r2SCAN+U predicts that the barium tungsten oxide BaW₄O₁₂ (Im-3m, No. 229) has a mean Bader basin volume (Ba) of 18.6 Å³, a mean Bader basin volume (W) of 9.1 Å³ and a mean Bader basin volume (O) of 14.1 Å³. DFT-r2SCAN predicts that W2MoNiB3 (Cmcm) has a field gradient Vzz (W) of -4.57 ×10²¹ V/m², a field gradient's asymmetry (W) of 0.53, a field gradient Vzz (Mo) of 2.72 ×10²¹ V/m², a field gradient's asymmetry (Mo) of 0.41, a quadrupole coupling size (Mo) of 1.45 MHz and a highest NQR line (Mo) of 0.420 MHz. DFT-r2SCAN predicts that the titanium molybdenum nitride TiMoN₂ (Pmmn, No. 59) has a bulk modulus of 331 GPa. DFT-r2SCAN gives Ti₂Mn₂Ir₂GaAl (C222, No. 21) a bulk over shear modulus of 2.79, a longitudinal sound speed of 5.01 km/s, a transverse sound speed of 2.46 km/s, a mean sound speed of 2.77 km/s, a Debye temperature of 339 K and a minimum lattice thermal conductivity of 0.93 W/(m K). DFT-r2SCAN predicts that the scandium titanium tin carbide ScTi₃Sn₂C₂ (P3m1, No. 156) has a volume of 16 Å³ per atom. DFT-r2SCAN predicts that intermetallic TiPd₆Ag (P4/mmm, No. 123) has an electrons per atom (filled shells, Ti 3d) of 2.6, a band centre from the Fermi level (filled shells, Ti 3d) of -2.52 eV, an electrons per atom (filled shells, Pd 4d) of 9.3, a band centre from the Fermi level (filled shells, Pd 4d) of -2.68 eV, an electrons per atom (filled shells, Ag 4d) of 9.8 and a band centre from the Fermi level (filled shells, Ag 4d) of -4.25 eV. DFT-r2SCAN predicts that YbBPO₅ (P3₂21, No. 154) has an elastic constant (C11) of 199 GPa, an elastic constant (C12) of 81.1 GPa, an elastic constant (C13) of 46.4 GPa, an elastic constant (C33) of 242 GPa, an elastic constant (C44) of 45.5 GPa and an elastic constant (C14) of 3.7 GPa. DFT-r2SCAN gives AcCuOS (P4/nmm, No. 129) a nearest neighbours (Cu–S) of 2.42 Å and a nearest neighbours (Ac–O) of 2.44 Å. r2SCAN+U shifted to the HSE06 gap gives CsLiCeCl5 (C2/c) a refractive index at long wavelengths of 1.54, an electronic permittivity of 2.38, a refractive index at 589 nm of 1.56, a birefringence at long wavelengths of 0.022, a birefringence at 589 nm of 0.023 and a Abbe number of 59. DFT-r2SCAN gives the francium copper fluoride FrCuF₄ (P4/mbm, No. 127) a mean Bader basin volume (Fr) of 37.8 Å³, a mean Bader basin volume (Cu) of 8.0 Å³ and a mean Bader basin volume (F) of 14.6 Å³. DFT-r2SCAN predicts that CdGaBO4 (I-4) has an electrons per atom (filled shells, Cd 4d) of 9.9, a band centre from the valence band top (filled shells, Cd 4d) of -6.15 eV, an electrons per atom (filled shells, Ga 4s) of 0.5, a band centre from the valence band top (filled shells, Ga 4s) of -6.20 eV, an electrons per atom (filled shells, Ga 4p) of 0.8 and a band centre from the valence band top (filled shells, Ga 4p) of -3.84 eV. r2SCAN shifted to the HSE06 gap gives pyrochlore thulium stannate an onset of direct absorption at 10 per μm of 5.74 eV, a direct absorption at 589 nm of 0.00 per μm and an efficiency of an ideal solar cell 0.5 μm thick by direct absorption of 0.0 %.